Computed values

Crystal  Space group  System  observed  Method  Remark  Result
TaV8Zn3Ga2C4  P-6m2  -  -  r2SCAN  -  density 7.27 g/cm3; energy above the lowest-energy combination of other phases 57 meV atom⁻¹; cohesive energy E$_c$ 5.20 eV atom⁻¹; total DOS at the Fermi energy 0.59 per eV per atom
TiCoB3  Cmcm  partner: Cu(001)  -  r²SCAN+rVV10  -  W$_{ad}$ on Cu(001) (r²SCAN+rVV10) 3.42 J m-2
cubic strontium fluoride (110)/monoclinic zirconium trisulfide (001) junction, lattice match 2  -  -  -  r²SCAN+rVV10 with HSE06 band edges  -  valence band offset ΔE$_v$ (positive if lower in ZrS$_3$) -2.14 eV; conduction band offset ΔE$_c$ (positive if lower in ZrS$_3$) 4.97 eV
monolayer bismuth selenide stacked on monolayer phosphorene  -  -  -  r²SCAN+rVV10 with HSE06 band edges  unreliable, as it has next to no gap; this method failed a lab check: barrier for holes  valence band offset ΔE$_v$ (positive if lower in Bi$_2$Se$_3$) 0.887 eV
tetragonal barium molybdate (101)/hexagonal cadmium sulfide (10$\bar{1}$0) interface  -  -  -  r²SCAN+rVV10  -  ideal work of separation 0.571 J m-2; closest atomic contact across the interface 2.26 Å; interface dipole -1.91 eV
Ta$_2$SiC  P6$_3$/mmc  -  -  r2SCAN  -  volume 13.7 Å³ per atom
ScZrCo$_2$  Fm$\bar{3}$m  -  -  r2SCAN  -  volume 16.0 Å³ per atom
3C-Ag(111)/cubic zinc sulfide (111)A interface  -  -  Ag on ZnS: Schottky barrier for electrons 1.65 eV (300 K, n-type)  r²SCAN+rVV10 with HSE06 band edges  this method failed a lab check: a barrier's change between two metals on one substrate  Schottky barrier height for electrons 1.67 eV; Schottky barrier height for holes 1.74 eV
hexagonal technetium(0001)/tetragonal zinc fluoride (101) interface  -  -  -  r²SCAN+rVV10 with HSE06 band edges  this method failed a lab check: a barrier's change between two metals on one substrate  Schottky barrier height for electrons 1.79 eV; Schottky barrier height for holes 4.36 eV
trigonal discandium carbide (01$\bar{1}$1)/cubic zinc sulfide (110) interface  -  -  -  r²SCAN+rVV10  -  closest atomic contact across the interface 2.04 Å; interface dipole -0.927 eV
In$_{0.5}$Ga$_{0.5}$As$_{0.9375}$Sb$_{0.0625}$/Al$_{0.5625}$Ga$_{0.4375}$As$_{0.375}$Sb$_{0.625}$ heterojunction, coherently strained to (001)-oriented InP  -  -  -  HSE06+SOC  -  conduction band offset ΔE$_c$ (positive if lower in In$_{0.5}$Ga$_{0.5}$As$_{0.9375}$Sb$_{0.0625}$) 1.03 eV; valence band offset ΔE$_v$ (positive if lower in Al$_{0.5625}$Ga$_{0.4375}$As$_{0.375}$Sb$_{0.625}$) -0.221 eV; theoretical energy gap of In$_{0.5}$Ga$_{0.5}$As$_{0.9375}$Sb$_{0.0625}$ 0.562 eV; theoretical energy gap of Al$_{0.5625}$Ga$_{0.4375}$As$_{0.375}$Sb$_{0.625}$ 1.37 eV
fluorite-type PtIn$_2$(111)/cubic beryllium sulfide (111)B interface  -  -  -  r²SCAN+rVV10  -  closest atomic contact across the interface 2.18 Å; interface dipole -0.627 eV
monolayer Sb2Te3 on Au(111)  -  -  -  r²SCAN+rVV10  -  W$_{ad}$ (unrelaxed) 0.763 J m-2; vertical separation d$_z$ at the interface 2.71 Å; WF of the contact 5.35 eV; change in vacuum level upon adsorption of the 2D material -0.925 eV
anti-ThCr2Si2-type La$_2$BiO$_2$(101)/cubic gallium phosphide (100) interface  -  -  -  r²SCAN+rVV10  this method failed a lab check: work of separation  ideal work of separation 1.12 J m-2
Pnma Mg2SiO4(101) on Pmc21 AlInN2(100) [wurtzite (11-20)]  -  -  -  r²SCAN+rVV10 with HSE06 band edges  -  valence band offset ΔE$_v$ (positive if lower in AlInN$_2$) -1.91 eV; conduction band offset ΔE$_c$ (positive if lower in AlInN$_2$) 2.35 eV
Fm-3m ZrN(100) on Fm-3m MgO(100)  -  -  -  r²SCAN+rVV10 with HSE06 band edges  this method failed a lab check: a barrier's change between two metals on one substrate  Schottky barrier height for electrons 1.73 eV; Schottky barrier height for holes 4.97 eV